Formula & Space group & Case & Functional & Remark & Result \\
\hline
La2YSnN & P4/mmm, tetragonal & - & SCAN & doubtful: it includes the strain energy of another functional's geometry & enthalpy of formation -1.17 eV per atom \\
Sb3Al2PAs4 & R3m & - & AM05 & doubtful: it includes the strain energy of another functional's geometry & enthalpy of formation 0.04 eV per atom \\
BaIrPdO6 & P312, trigonal & -0.8% (0001) biaxial strain & MACE-MPA-0 (machine-learned potential) & - & lowest ω_opt(Γ) (< 0 if imaginary) 82.40 cm⁻¹ \\
GaB2NSb2 & P3m1, trigonal & - & SCAN & - & density of electronic states g(E) within roughly 0.2 eV on either side of the Fermi level 0.077 states/eV per atom \\
Ta2HfSnSe8 & C2/m, monoclinic & - & rVV10 & - & average volume per atom 25.5 A^3/atom \\
Al2PAs & Pmn21 & - & PET-OMAD-S (machine-learned potential) & - & Debye temperature from elastic constants 423.5 K \\
Si5CGe4 & R3m & -1% uniaxial strain along [0001] & WC & - & density of electronic states g(E) within roughly 0.2 eV on either side of the Fermi level 0.071 states/eV per atom \\
CdZn4Se4Te & R3m & - & SevenNet-l3i5 (machine-learned potential) & - & enthalpy of formation -0.62 eV per atom \\
GaPOSeS2 & P1, triclinic & - & DFT (r2SCAN) & - & static k value 7.4 \\
Ca3AlO & Pm-3m, cubic & - & r²SCAN+rVV10 & - & average volume per atom 22.4 A^3/atom \\
AgCuVSO3 & P1 & - & hybrid DFT (HSE06) & - & average volume per atom 16.3 A^3/atom \\
RhCu3Al4 & P4/mmm, tetragonal & - & MACE-MPA-0 (machine-learned potential) & - & lowest ω_opt(Γ) (< 0 if imaginary) 84.45 cm⁻¹ \\